Simulation summary

gaseous Hf(OMe)4(NH2Me) / PBE0-D3(BJ) / shortest Hf–O bond distance between the central atom and a ligand 1.923 Å / d_max(Hf-O), center to ligand 1.961 Å / d_Hf-N (central atom-ligand bond) 2.409 Å / q_IAO of the central Hf 1.57 e / q_Bader(Hf), central atom 2.69 e
gaseous Hf(OMe)4(OH2)⁺, doublet, cation of: aquatetramethoxohafnium / ωB97X-D3(BJ) / distance from the Hf centre to the nearest ligand O atom 1.910 Å / max. central atom-ligand distance d(Hf-O) 2.259 Å / min ∠O-Hf-O 84 ° / largest oxygen–hafnium–oxygen bond angle 173 °